According to r2SCAN+rVV10, Y₄CuTe₂Se (P2/m, No. 10) has an elastic stiffness constant C11 of 114 GPa, an elastic stiffness constant C12 of 36.8 GPa, an elastic stiffness constant C13 of 49.3 GPa, an elastic stiffness constant C22 of 116 GPa, an elastic stiffness constant C23 of 51.5 GPa and an elastic stiffness constant C33 of 102 GPa. According to r2SCAN meta-GGA, RbZn(SO₄)Cl (P2₁/c, No. 14) has an elastic stiffness constant C11 of 37.4 GPa, an elastic stiffness constant C12 of 13.6 GPa, an elastic stiffness constant C13 of 10.2 GPa, an elastic stiffness constant C22 of 43.2 GPa, an elastic stiffness constant C23 of 15.1 GPa and an elastic stiffness constant C33 of 32.5 GPa. At the r2SCAN meta-GGA level, Y2PtGe (P21/m) shows an elastic stiffness constant C11 of 160 GPa, an elastic stiffness constant C12 of 69.5 GPa, an elastic stiffness constant C13 of 53.3 GPa, an elastic stiffness constant C22 of 150 GPa, an elastic stiffness constant C23 of 85.5 GPa and an elastic stiffness constant C33 of 137 GPa. According to r2SCAN+rVV10, C11H10Cl2CuIN2S2 (P-1) has an elastic stiffness constant C11 of 16.3 GPa, an elastic stiffness constant C12 of 8.0 GPa, an elastic stiffness constant C13 of 10.6 GPa, an elastic stiffness constant C22 of 25.3 GPa, an elastic stiffness constant C23 of 5.1 GPa and an elastic stiffness constant C33 of 24.0 GPa. According to r2SCAN+rVV10, C7H7ClN2 (Cc) has an elastic stiffness constant C44 of 7.3 GPa, an elastic stiffness constant C55 of 10.7 GPa, an elastic stiffness constant C66 of 13.0 GPa, an elastic stiffness constant C15 of -7.3 GPa, an elastic stiffness constant C25 of -4.3 GPa and an elastic stiffness constant C35 of -0.7 GPa. According to r2SCAN meta-GGA, Tm₄Mn₄Sn₇ (I4/mmm, No. 139) has an elastic stiffness constant C11 of 143 GPa, an elastic stiffness constant C12 of 47.4 GPa, an elastic stiffness constant C13 of 31.2 GPa, an elastic stiffness constant C33 of 133 GPa, an elastic stiffness constant C44 of 42.9 GPa and an elastic stiffness constant C66 of 51.0 GPa. According to r2SCAN meta-GGA, TiNbCu₄ (Immm, No. 71) has an elastic stiffness constant C11 of 295 GPa, an elastic stiffness constant C12 of 90.5 GPa, an elastic stiffness constant C13 of 117 GPa, an elastic stiffness constant C22 of 304 GPa, an elastic stiffness constant C23 of 92.6 GPa and an elastic stiffness constant C33 of 295 GPa. At the r2SCAN meta-GGA level, Sr₃CuNb₂O₉ (C2/m, No. 12) shows an elastic stiffness constant C11 of 211 GPa, an elastic stiffness constant C12 of 98.7 GPa, an elastic stiffness constant C13 of 85.1 GPa, an elastic stiffness constant C22 of 290 GPa, an elastic stiffness constant C23 of 105 GPa and an elastic stiffness constant C33 of 275 GPa.